1. Ta2VFe (1 1 0) (space group Fm-3m, #225), 4.3 Å film: MS0 density of states within about 0.2 eV of the Fermi level 0.922 states/eV per atom